According to r2SCAN+U, the (01-12) surface of In3CrF6 (R-3) (ending in In over F) has a displacement of surface indium atoms away from the middle of the slab of -0.35 Å.
According to DFT (r2SCAN), copper dissolved at low concentration in divanadium carbide (P3̄m1) (remark: it replaces V) has a solution energy at the solubility limit of 2.37 eV and a misfit volume ΔV of -0.1 Å³ per solute atom.
According to r2SCAN+rVV10, a (001) slab of lead telluride (PbTe₃) (P4/mmm) (terminated by a half layer of PbTe, with 2 Te beneath) has a tensile surface stress τ averaged over in-plane directions of 1.8 N/m.
According to hybrid DFT (HSE06), the (111) surface of LaNiSb (F-43m) (ending in La over Ni, from the bulk band edges) has a conduction band minimum below the vacuum level of 2.1 eV.
At the r2SCAN+rVV10 level, S and V on each other's sites in 1T-VS2 (P-3m1) (charge: 0) (remark: ends as another defect, in which an exchanged atom lies far from the site that it was given) shows a formation energy of a close antisite pair of 3.15 eV.
According to r2SCAN with HSE06 band edges, a sulfur-on-selenium antisite (S_{Se}) in ordered Al₂CSe₀.₅S₀.₅ (I4̄) (in the growth that favours it most) has an energy of formation for net charge 0 with the electron chemical potential at the VBM of 0.01 eV.
At the DFT (r2SCAN) level, a (0001) slab of zirconium tin phosphide (Zr₅Sn₃P) (P6₃/mcm) (terminated by ZrP (out of Zr₂P), with Zr₃Sn₃ beneath and, on the other side, terminated by Zr (out of Zr₂P), with Zr₃Sn₃ beneath) shows a surface energy averaged over both terminations of 1.65 J/m^2 and a directionally averaged mean tensile surface stress f of 1.2 N/m.
According to r2SCAN+rVV10, a (103) slab of barium tin bismuth oxide (Ba₇SnBi₂O₂) (I4/mmm) (terminated by a half layer of Sn, with Ba beneath) has a surface energy of 0.7 J/m^2.
At the hybrid DFT (HSE06) level, the (101) KNa₂BN₂ surface (I4/mmm) (terminated by a half layer of K, with Na beneath, from the bulk band edges) shows a conduction band minimum below the vacuum level of -0.6 eV.
According to hybrid DFT (HSE06), a chemically disordered alloy of MgTaBiO₆ (P4₂/mnm) has a calculated band-gap energy (incl. SOC) of 2.38 eV and a calculated bowing parameter b of the energy gap of 1.69 eV.
At the DFT (r2SCAN) level, the (0001) CaZrTeO₆ surface (P3̄1c) (terminated by a half layer of Ca, with 3 O beneath) shows a displacement of surface calcium atoms away from the middle of the slab of -0.62 Å.
According to hybrid DFT (HSE06), the (101) ordered HgSn₀.₅Si₀.₅P₂ surface (I4̄) (terminated by a half layer of P, with Hg, P and Sn beneath, from the bulk band edges) has a conduction band minimum below the vacuum level of 3.9 eV.
According to hybrid DFT (HSE06), the (111) surface of AgBiFe2O6(O2) (P1) (ending in O over O and FeO, from the bulk band edges) has a conduction band minimum below the vacuum level of 5.6 eV.
According to DFT (r2SCAN), a (101) slab of calcium gold zinc silicide (CaAuZnSi₂) (I4̄m2) (Ca-terminated, with Au beneath and, on the other side, Zn-terminated, with Si beneath) has a surface energy averaged over both terminations of 1.02 J/m^2 and a directionally averaged mean tensile surface stress f of 0.6 N/m.
According to r2SCAN+rVV10, C₈H₇CdFO₆ (P1̄) has a calculated Eg of 3.8 eV.
According to DD-RSH-CAM, O vacancy in Ba3Lu4O9 (R3) (site 9b at 0.0 0.54 0.58) (remark: further charges may be stable) has an E_ZPL (hole capture, initial charge +1) of 4.11 eV, a Franck–Condon relaxation energy on hole trapping by the +1 charge state of 1.18 eV, a ⟨ħω⟩ (h⁺ capture, initial q = +1) of 39 meV, a lower bound to the Huang-Rhys S factor for hole capture at a centre in charge state +1 of 30.3, a classical hole capture barrier from the configuration coordinate diagram (initial charge +1) of 1.81 eV and an Eem (radiative h⁺ capture, initial charge +1) of 2.93 eV.
At the r2SCAN+rVV10 with HSE06 band edges level, a tellurium-on-aluminum antisite (Te_{Al}) in chalcopyrite silver aluminum telluride shows a N_unpaired (q = +1) of 0.00, a N_unpaired (q = 0) of 1, a N_unpaired (q = -1) of 0.00, a N_unpaired (q = -2) of 1 and a N_unpaired (q = -3) of 0.00.
According to r2SCAN+rVV10, the (001) surface of CHKN2 (P212121) (ending in H over CNH, from the bulk band edges) has a conduction band minimum below the vacuum level of 0.6 eV.
According to r2SCAN+rVV10, the (201) arsenic selenide surface (C2/m) (Se-terminated, with Se and As beneath) has an E_CBM − ESS (lowest unoccupied surface state) of 0.14 eV and a tensile surface stress τ averaged over in-plane directions of 0.2 N/m.
At the DFT (r2SCAN) level, the (101̄1) intermetallic MnSn surface (P6/mmm) (terminated by 2 Mn, with Sn beneath) shows an electron work function of 4.0 eV.
According to r2SCAN with HSE06 band edges, Mg on Al's site in AgHg2AlS4 (I-42m) (in the growth that favours it most) has an energy of formation for net charge +1 with the electron chemical potential at the VBM of 0.92 eV, an energy of formation for net charge 0 with the electron chemical potential at the VBM of 1.32 eV and an energy of formation for net charge -1 with the electron chemical potential at the VBM of 1.47 eV.
According to hybrid DFT (HSE06), the (211) surface of MgIn2S4 (Fd-3m) (ending in half a plane of In2S4 over S, from the bulk band edges) has a conduction band minimum below the vacuum level of 5.1 eV.
At the hybrid DFT (HSE06) level, arsenic (R3̄m) shows a calculated band gap of the monolayer of 2.23 eV.
According to DFT (r2SCAN), a (101) slab of barium cobalt germanide (BaCo₂Ge₂) (I4/mmm) (Ge-terminated, with Co beneath) has a magnetization integrated within the sphere around each topmost Co atom of 1.63 μ_B.